Simulation summary

compound; space group; experiment; theory; result
SbF3; No. 40; formation enthalpy = -915.9 kJ/mol (298 K); HSE06+D3; energy of formation -2.4 eV/atom
Ta2ReTc; No. 225; -; r²SCAN; net moment 0.0 μB/atom
ZnPd2TiO4; No. 10; -; a learned potential, on a structure that the potential relaxed and DFT didn't; "volume by a learned potential, on a structure that it relaxed and DFT didn't 11.58 Å³ per atom; formation energy by a learned potential, on a structure that it relaxed and DFT didn't -1.706 eV per atom; energy above rivals by a learned potential, on a structure that it relaxed and DFT didn't 125 meV per atom"
demicheleite-(Br) (BiSBr); -; -; r²SCAN; electronic permittivity 7.32
KCuZrSe3; No. 63; -; r2SCAN+rVV10; "lowest optical vibration 43 cm⁻¹; highest vibration at Γ, with the longitudinal shift 251 cm⁻¹"
LiZn3AsSe2; No. 44; -; a calculation of effective masses (r2SCAN on HSE06's structure, without spin-orbit coupling); "hole mass in the lightest direction 0.20 mₑ; hole mass in the heaviest direction 8.63 mₑ; holes' distance to the next band at their edge 0.11 eV; electrons' least distance to the next band, among the states near their edge 1.90 eV; holes' least distance to the next band, among the states near their edge 0.05 eV; mean mass of the heavier carrier in r2SCAN 0.47 mₑ"
Fe3Rh2Sn; No. 164; -; r2SCAN+rVV10; "highest plasma frequency of any direction 5.21 eV; excess of the majority spin's squared plasma frequency over the minority's 20.8 eV²"
AgGe2SbTe4; Cmmm; -; HSE; calculated band gap 0.0 eV
Ta3Au7Cd6; No. 123; -; r2SCAN+rVV10; "density 14.75 g/cm³; energy above competing phases 23 meV/atom; cohesive energy 3.91 eV/atom; states at Fermi level 0.33 per eV per atom"
LiSrIBr2; No. 194; -; r2SCAN, of the electrons alone, at long wavelengths; "refractive index 1.760; birefringence 0.033"
Na2BaSnS4; No. 121; -; vdW-DF-cx; energy of formation -1.2 eV/atom
Ca2ReH6; Fm-3m; -; r²SCAN; "density 4.61 g/cm³; energy above competing phases 12 meV/atom; cohesive energy 3.32 eV/atom; states at Fermi level 0.84 per eV per atom"
rock-salt ZnO; No. 225; ZnO (wurtzite, P63mc): hole mass = 0.59 m_e; a calculation of effective masses (r2SCAN on HSE06's structure, without spin-orbit coupling); "hole mass in the lightest direction 0.95 mₑ; hole mass in the heaviest direction 0.95 mₑ; holes' distance to the next band at their edge 0.00 eV; electrons' least distance to the next band, among the states near their edge 5.00 eV; holes' least distance to the next band, among the states near their edge 0.00 eV"
AcAuBi2; I4/mmm; -; r2SCAN+rVV10; net moment 0.0 μB/atom
BaMg2GeSi; I4mm; -; GGA-PBEsol; phonon-limited resistivity at 300 K 48 μΩ cm
Hf2Ni3Bi3; No. 44; -; LDA; "density 11.71 g/cm³; states at Fermi level 0.48 per eV per atom"
MgCrO4; No. 63; MgCrO4 (phase not stated): formation enthalpy = -318.3 kcal/mol, or -2.3 eV/atom; r2SCAN+rVV10; energy of formation -2.3 eV/atom
BaCaAu2; No. 59; -; r²SCAN; "density 8.01 g/cm³; energy above competing phases 34 meV/atom; cohesive energy 3.53 eV/atom; states at Fermi level 0.56 per eV per atom"
AlSbO4; Pnc2; -; HSE; net moment 0.0 μB/atom
NaBF4; No. 82; NaBF4 (Cmcm): formation enthalpy = -1843.5 kJ/mol (298 K); r2SCAN+rVV10; energy of formation -3.2 eV/atom
Ti2BeSi; No. 38; -; r²SCAN; volume 14 Å³/atom
NaNb2Te4; No. 156; -; vdW-DF3-opt2; energy of formation -0.5 eV/atom
hexagonal GeSb2Te4; R-3m; density = 6.467 g/cm³ (stable, layered, calculated from lattice parameters); r2SCAN+D4; "density 6.24 g/cm³; energy above competing phases 7 meV/atom"
ZnHBr; No. 19; -; r2SCAN+rVV10; energy of formation -0.5 eV/atom